First-principles data

Crystal & Case & Theory & Remark & Layer-resolved mean bond-vector change on doping, cation layer 1 from the dopant side [Å] & Layer-resolved mean bond-vector change on doping, cation layer 2 from the dopant side [Å] & Layer-resolved mean bond-vector change on doping, cation layer 3 from the dopant side [Å] & Layer-resolved mean bond-vector change on doping, cation layer 4 from the dopant side [Å] & Layer-resolved mean bond-vector change on doping, cation layer 5 from the dopant side [Å] & Layer-resolved mean bond-vector change on doping, cation layer 6 from the dopant side [Å] \\
\hline
free-standing (100) slab of polar orthorhombic (Pca21) ZrO2 with 6 cation layers & polar axis along c, 1×2 cell, no passivation, 1 Zr replaced by Al with 1 interstitial H per 51 Å² cell, dopants in the second cation layer from the surface & r2SCAN+rVV10 & not checked against measurements; the doped film is only metastable & 0.33 & 0.30 & 0.06 & 0.03 & 0.02 & 0.01 \\
isolated slab with 6 metal-atom layers built from bulk P21/c HfO2 in the (-111) orientation & clean surfaces, 1 substitutional Al_Hf and 1 H interstitial in a 44 Å² lateral cell, dopants in the outermost cation layer & r2SCAN+rVV10 & not checked against measurements & 0.34 & 0.14 & 0.04 & 0.02 & 0.01 & 0.01 \\